Calculated properties

HfTeHI (R3m), 2D slab, 1L by SCAN => computed smallest valence-to-conduction band gap at the same k-point 2.226 eV
Zr5In3 (Cmmm) by HSE12 => bulk modulus 98 GPa
In3Al3PAs5 (R3), P_Al⁰ (site 2 of 3), 24-atom host supercell, chemical potentials taken from the elemental phases by LDA (remark: doubtful: it includes the strain energy of another functional's geometry) => E_form 2.5 eV
TaMoSe4 (Pm), 2D slab, 1L by r2SCAN+D3(BJ)-ATM+SOC => computed band gap 0.0 eV
chalcopyrite AGSe (I-42d), Au_Ga, substituted fraction x = 1/8 by r2SCAN+D4 (remark: doubtful: the moment doesn't fit the electron count, so bands are partly filled on this k-mesh) => net μ_spin per cell 0.586 μB, largest on-site spin moment 0.065 μB
iron distannide (FeSn2) (Fmmm), As_Fe, substituted fraction x = 1/12 by PBEsol+DMFT => largest paramagnetic-state d-shell local moment at long times 1.614 μB, maximum short-time (τ = 0) d-shell moment 2.231 μB
CsCaMnCl6 (C2) by N12 => magnetic moment 0.4 μ_B/atom
ZrAu2 (I4/mmm), Cd_Au, substituted fraction x = 1/18 by GGA-PBEsol => electronic density of states near the Fermi level (within about 0.4 eV) 0.553 states/eV per atom